{"formula": "4H-SiC", "case": "In dopant on a Si site, 4H phase, net charge 0, total spin 1/2, h site of the Si sublattice, approximate point group C1", "xc": "r2SCAN on HSE06 geometries", "total spin population on the C atoms [electrons]": 0.93, "total spin population on the In atoms [electrons]": 0.04, "total spin population on the Si atoms [electrons]": 0.03}